DFT-LDA run on Ti3Nb2Al2 (space group R-3m) finished: density of states within about 0.2 eV of the Fermi energy = 1.158 states/eV per atom